Calculated properties

Within LDA, TaSiAs (P4/nmm) is found to have a DOS near E_F (about ±0.2 eV) of 0.248 states/eV per atom. Within r²SCAN, a (110) film of PdNi (~9 Å thick ({100} of the parent cubic lattice), outermost Pd replaced by Ru) is found to have a DOS near E_F (about ±0.2 eV) of 0.978 states/eV per atom, a spin polarization near the Fermi level of -54.80 % and a largest atomic spin magnetic moment of 2.016 Bohr magnetons. A (100) film of TiAl₃ (ca. 10 Å thick, outermost aluminum exchanged for silver) was studied in RPBE, where its DOS near E_F (about ±0.2 eV) equals 0.736 states/eV per atom, its spin polarization near the Fermi level equals 12.94 % and its largest atomic spin magnetic moment equals 0.893 Bohr magnetons. Within PBE, W (Im-3m) is found to have a DOS near E_F (about ±0.2 eV) of 0.449 states/eV per atom and an average band velocity magnitude at E_F of 8.271 10⁵ m/s. Within WC, Cu3Au-type PdCu₃ is found to have a DOS near E_F (about ±0.2 eV) of 0.377 states/eV per atom and an average band velocity magnitude at E_F of 6.199 10⁵ m/s. Within r²SCAN, a L12 Fe₃Pt(1 1 1) slab (Pm3̄m) (film thickness 8.5 Å) is found to have a DOS near E_F (about ±0.2 eV) of 1.109 states/eV per atom, a spin polarization near the Fermi level of -68.23 % and a largest atomic spin magnetic moment of 3.101 Bohr magnetons. Within LDA, a sheet of 2H-TaS₂ (P6₃/mmc) (4 ML) is found to have a DOS near E_F (about ±0.2 eV) of 0.755 states/eV per atom. The (110) surface of B2 CoFe (Pm-3m) (7.9 Å film) was studied in LDA, where its DOS near E_F (about ±0.2 eV) equals 0.754 states/eV per atom and its largest atomic spin magnetic moment equals 2.870 Bohr magnetons. Within PBEsol, B2 RhAl (Pm3̄m) is found to have a DOS near E_F (about ±0.2 eV) of 0.293 states/eV per atom and an average band velocity magnitude at E_F of 5.413 10⁵ m/s. a PtSn₄(0 0 1) slab (Ccce) (film thickness 13.1 Å) was studied in PBE, where its DOS near E_F (about ±0.2 eV) equals 0.489 states/eV per atom. Within PBEsol, a (001) film of Ir (ca. 10 Å thick, outermost iridium exchanged for cobalt) is found to have a DOS near E_F (about ±0.2 eV) of 1.338 states/eV per atom, a spin polarization near the Fermi level of -46.45 % and a largest atomic spin magnetic moment of 1.803 Bohr magnetons. Within PBEsol, the (111) surface of Ru3Sb (Pm-3m) (4.5 Å film) is found to have a DOS near E_F (about ±0.2 eV) of 1.617 states/eV per atom. The (110) surface of YScAs2 (P4/mmm) (11.2 Å film) was studied in PBE, where its DOS near E_F (about ±0.2 eV) equals 0.088 states/eV per atom. Within PBEsol, a CSi₃(112̄0) slab (R3m) (film thickness 5.1 Å) is found to have a DOS near E_F (about ±0.2 eV) of 0.377 states/eV per atom. Within optB86b-vdW, a MnCo(1 1 0) slab (Pm3̄m) (film thickness 7.9 Å) is found to have a DOS near E_F (about ±0.2 eV) of 1.202 states/eV per atom, a spin polarization near the Fermi level of 28.71 % and a largest atomic spin magnetic moment of 3.160 Bohr magnetons. Within PBEsol, the (11-20) surface of Ni3Ge2 (P-6m2) (3.9 Å film) is found to have a DOS near E_F (about ±0.2 eV) of 0.885 states/eV per atom. a FeNiB₂(0 1 0) slab (Amm2) (film thickness 5.8 Å) was studied in PBE, where its DOS near E_F (about ±0.2 eV) equals 0.632 states/eV per atom, its spin polarization near the Fermi level equals -20.59 % and its largest atomic spin magnetic moment equals 2.014 Bohr magnetons. a Mn₂CdSi(1 1 0) slab (P4/mmm) (film thickness 5.8 Å) was studied in LDA, where its DOS near E_F (about ±0.2 eV) equals 0.864 states/eV per atom, its spin polarization near the Fermi level equals -31.65 % and its largest atomic spin magnetic moment equals 3.251 Bohr magnetons. The (001) surface of In (I4/mmm) (9.1 Å film) was studied in r²SCAN (remark: doubtful: the k-mesh, or the interpolation on it, may be too coarse), where its DOS near E_F (about ±0.2 eV) equals 0.493 states/eV per atom. Ba₃Al₂Si₂ (Immm) was studied in PBE, where its DOS near E_F (about ±0.2 eV) equals 0.490 states/eV per atom. Zr₂BC (R3̄m) was studied in WC, where its DOS near E_F (about ±0.2 eV) equals 0.430 states/eV per atom and its average band velocity magnitude at E_F equals 5.500 10⁵ m/s. Within PBEsol, a CoNiSi₂(0 1 0) slab (Pmc2₁) (film thickness 11.5 Å) is found to have a DOS near E_F (about ±0.2 eV) of 0.499 states/eV per atom. A sheet of TaMoSe₄ (Cm) (2 ML) was studied in PBE+D3(BJ), where its DOS near E_F (about ±0.2 eV) equals 0.592 states/eV per atom. PtSSe (P2₁/m) was studied in rev-vdW-DF2, where its DOS near E_F (about ±0.2 eV) equals 0.170 states/eV per atom.